formula	symmetry	theory	volume [Å³ per atom]
ZrS<sub>2</sub>IBr	P-1, no. 2	rev-vdW-DF2	28.4
Ca<sub>2</sub>NbN<sub>3</sub>	C2/c, no. 15	optB88-vdW	15.6
La<sub>4</sub>Cu<sub>4</sub>As<sub>3</sub>P	Imm2, no. 44	GGA-PBEsol	20.4
MgCdZnTe<sub>3</sub>	Cm, no. 8	HSE	32.6
Sc<sub>2</sub>ZrCoCu<sub>2</sub>Al<sub>3</sub>	Amm2, no. 38	PET-OMat-S (machine-learned potential)	16.5
PtCo<sub>2</sub>Ni<sub>2</sub>Al<sub>5</sub>	Cm, no. 8	GGA-PBEsol	12.1
ordered In<sub>0.2</sub>Al<sub>0.8</sub>N	I4/m, no. 87	MS0	9.2
ordered FeSi<sub>0.5</sub>Ge<sub>0.5</sub>	P4/mmm, no. 123	MACE-MPA-0 (machine-learned potential)	10.9
Pt<sub>8</sub>Zn<sub>3</sub>	C2/m, no. 12	PET-OMAD-S (machine-learned potential)	14.6
Li<sub>2</sub>BaSiSTe<sub>3</sub>	Cm, no. 8	GGA-PBEsol	28.2
TiAuAl	Cmcm, no. 63	HSE	16.2
Zr<sub>4</sub>N<sub>3</sub>O	Cmmm, no. 65	SevenNet-0 (machine-learned potential)	12.3
V<sub>2</sub>Al<sub>3</sub>	P4<sub>1</sub>32, no. 213	r2SCAN+rVV10	14.8
LaPrLi<sub>2</sub>In<sub>10</sub>	I4/mmm, no. 139	GGA-PBEsol	24.1
Zn4SnPbGe2As8	C2	PET-MAD-S 1.6+D3(BJ) (machine-learned potential)	23.8
aluminium phosphide (AlP)	P4<sub>2</sub>/mnm, no. 136	r²SCAN	21.5